DFT results

compound  space group  system  theory  remark  result  expt.
Pb3CdSe4  I4/mmm  -  GFN1-xTB (tight binding)  -  atomic volume 25.8 Å³/atom  -
Au2MgSiS3Se  Cm  -  r2SCAN  -  atomic volume 22.4 Å³/atom  -
Ba2Sr2SiGeS8  Pm  -  HSE06  -  calculated lowest direct band-gap energy E_dir 3.872 eV  -
HfNi7  P-6m2  -  HSE06  doubtful: the cell isn't fully relaxed  atomic volume 12.3 Å³/atom  -
Al2PAs  R3m  -  r2SCAN+D3(BJ)  -  calculated lowest direct band-gap energy E_dir 2.628 eV  -
Tl2Te5  C2/c  -  rVV10  -  DOS near E_F (about ±0.4 eV) 0.413 states/eV per atom  -
cubic potassium hexachlorostannate  Fm-3m  -  LDA  -  m_e* 0.42 mₑ  -
InNi7O12  Im-3  -  PBEsol  -  DOS near E_F (about ±0.4 eV) 0.713 states/eV per atom; spin polarization near E_F 1.87 %; largest local spin magnetic moment μ_spin 0.049 μB  -
Sr3In2Ge4  C2/m  at the lattice parameters of Ba3In2Ge4  PBEsol  -  DOS near E_F (about ±0.2 eV) 0.174 states/eV per atom  -
Fe2Co5Ni  I4/mmm  -  PBEsol  without LO-TO splitting  highest Γ-point phonon frequency 307 1/cm  -
Hf2VSe4Te2  C2/m  -  r2SCAN+D3(BJ)  -  DOS near E_F (about ±0.2 eV) 0.658 states/eV per atom  -
NbS2  R-3m  -1% uniaxial strain along [11-20]  r2SCAN+rVV10  -  atomic volume 19.9 Å³/atom  -
HfNb5AlN7  I4mm  -  MACE-MPA-0 (machine-learned potential)  -  atomic volume 10.9 Å³/atom  -
monoclinic zinc tungstate  -  -  GAM  -  m_e* 1.48 mₑ  -
Ga6AlInAs7Sb  Cm  -  r2SCAN  -  shortest Sb–X distance (X in the first shell) 2.592 angstrom; d_max from Sb to its first coordination shell 2.738 angstrom  -
In4AlAsSb4  R3m  biaxial ε_∥ = -0.5%, (0001) plane  PBEsol  -  E_strain 0.494 meV atom⁻¹; average in-plane normal stress (+ tensile, − compressive) -0.489 GPa  -
PdRh3Ni4As2P2  Pmm2  -  HSE06  doubtful: it includes the strain energy of another functional's geometry  configurational energy (I4mm ordering taken as zero) 3.491 meV atom⁻¹  -
ZrTiN2  C2/m  -  r2SCAN+D3(BJ)-ATM  -  atomic volume 10.7 Å³/atom  -
KP3O8  C2/m  -  HSE06  -  formation energy per atom -2.24 eV/atom  -
PtNiSi  P4/nmm  -  PBEsol  -  atomic volume 12.5 Å³/atom  -
Y6FeBi2  P-62m  -  LDA  -  atomic volume 25.8 Å³/atom  -
MgVF6  P4/mmm  ordered, space group P4/mmm, 67% unlike pairs  PBEsol  -  magnetic moment per atom 0.12 μ_B/atom  -
AcOH  R-3m  -  GAM  -  atomic volume 18.2 Å³/atom  -
CaY2TiP4  P2/m  -  SCAN+rVV10  -  DOS near E_F (about ±0.2 eV) 0.150 states/eV per atom  -
NbMoNi2Co4  Cmmm  -  SevenNet-0 (machine-learned potential)  -  modulus of rigidity (Hill average) 58.59 GPa; E_Hill 161.2 GPa; Hill-averaged Poisson ratio 0.376; isotropic aggregate V_P 5.613 km/s; polycrystalline shear wave velocity 2.504 km/s; elastic-constant Debye temperature T_D 367.0 K  -
YRu4Sn6  I-42m  -  r2SCAN  -  a 6.872 angstrom; unit-cell parameter c 9.812 angstrom; mass density 8.639 g/cm3; average nearest-neighbor distance 2.656 angstrom  a = 6.84, c = 9.786 Å
Ti5WMn4  P4/mmm  under 4 GPa  r2SCAN  -  DOS near E_F (about ±0.2 eV) 1.073 states/eV per atom; modulus of rigidity (Hill average) 53.89 GPa; E_Hill 149.0 GPa; elastic modulus C11 339.3 GPa; elastic modulus C12 151.6 GPa; elastic modulus C13 154.2 GPa  -
MgCdS2  Cm  -  PBEsol  -  atomic volume 23.6 Å³/atom  -
ReTe2Cl12  P-1  ε_[001] = -1.2%, uniaxial  r2SCAN+rVV10  -  a 6.471 angstrom; unit-cell parameter b 6.903 angstrom; unit-cell parameter c 10.43 angstrom; mass density 3.609 g/cm3; average nearest-neighbor distance 2.344 angstrom; shortest Re–X distance (X in the first shell) 2.356 angstrom  -
VW2  I4/mmm  at the lattice parameters of VMn2  PBEsol  -  DOS near E_F (about ±0.2 eV) 0.400 states/eV per atom; average Fermi velocity 9.454 10⁵ m/s  -
Co3PtCu  R3m  at 10 GPa  PBEsol  -  DOS near E_F (about ±0.2 eV) 0.916 states/eV per atom; spin polarization near E_F -65.31 %; largest local spin magnetic moment μ_spin 1.706 μB  -
CaCoNiSi2  Imma  -  PBEsol  -  calculated energy band gap 0.00 eV  -